Calculated properties

Within r2SCAN meta-GGA, the WC-type NbN(11-20) surface in P-6m2 (7.4 Å thick layer) is found to have a work function Φ of 4.13 eV. Experiment gives NbN (phase not stated) a work function of 3.92 eV.

the Mo6C5(110) surface in C2/m (13.3 Å thick layer) was studied in r2SCAN meta-GGA, where its work function Φ equals 3.92 eV.

Within revPBE, the MgCdZn2O4(010) surface in Amm2 (4.0 Å thick layer) is found to have a work function Φ of 5.49 eV.

the FeB-type TiSi(001) surface (9.9 Å thick layer) was studied in r2SCAN meta-GGA, where its work function Φ equals 4.12 eV.

A 2D slab of HfZrSe2Te2 in Pm (1-layer-thick film) was studied in DFT-LDA (remark: doubtful), where its work function Φ equals 5.13 eV.

the Pb3C2Ge(11-20) surface in P3m1 (7.8 Å thick layer) was studied in WC, where its work function Φ equals 4.11 eV.

Within GGA-PBE, the Si2CGe(11-20) surface in R3m (5.2 Å thick layer) is found to have a work function Φ of 4.79 eV.

A (100)-oriented film of Ag2NiSn (~9 Å thick, indexed on the ordered crystal's axes, outermost Ni replaced by Au) was studied in GGA-PBEsol, where its work function Φ equals 4.78 eV.